Computed values

hexagonal IrV3Zr2 (space group No. 194) by r2SCAN => total magnetic moment per atom 0.00 μB/atom
defect chalcopyrite Al2ZnTe4 by HSE06 => calculated direct band gap 2.56 eV
rhombohedral Ta3As2Te2 (space group No. 166) by r2SCAN => formation energy -0.51 eV/atom
Pt2ZnAl (space group I4/mmm) by r2SCAN => calculated bandgap 0.00 eV
Cs2Li2PbO4 (space group P-1) by r2SCAN => mass of O2 liberated in step 1 per unit mass of starting material 1.3 %
orthorhombic CuCaO2Br (space group No. 17) by r2SCANh => V/N 19.5 Å3/atom
NaLa2CuTe6 (space group P4/nmm) by r2SCAN => formation energy -1.16 eV/atom
monoclinic IrTeBr (space group No. 12) by r2SCAN+rVV10 => volumetric mass density 8.73 g/cm³, decomposition energy ΔE_d (compound minus competing phases) 41 meV atom⁻¹, cohesion energy 4.16 eV/atom